Calculated properties

At the DFT-r2SCAN level, Hf4HgN3 in P63/mmc shows a magnetization M of 0.00 μ_B/atom.
According to DFT-r2SCAN, Ni15Si24Zn in P3m1 has a magnetization M of 0.00 μ_B/atom.
At the DFT-HSE06 level, CdCu2GeS3Se in Cm shows a computed Eg^dir of 1.41 eV and a computed band gap with SOC of 1.38 eV.
According to derived from HSE06, and from the study of self-trapping (r2SCAN+rVV10, with the carrier's self-interaction removed), with any spin-orbit correction, Cs3HTe2 in P21/c has a computed conduction band minimum relative to the small hole polaron level, with any spin-orbit correction to Eg of 1.88 eV.